Calculated properties

Within RPBE on r2SCAN geometries, Si in an interstitial position (Si(i)) in hexagonal TaN (tantalum(III) nitride) (P-6m2) (remark: not checked against measurements; it pushes an atom of N off its site) is found to have a dissolution energy of Si, referenced to bulk Si of 8.17 eV.

an extra Mg atom in densified amorphous SiO2 (total charge +1, E_F halfway between the band edges, sample mean over cells with the metal at each cell's lowest-energy site) was studied in PBEsol on r2SCAN geometries (remark: not checked against measurements; the glass is a bond-switching model; charge or spin leaves the guest in some cells), where its dissolution energy relative to bulk Mg equals 0.67 eV and its incorporation energy relative to an isolated Mg atom equals -1.04 eV.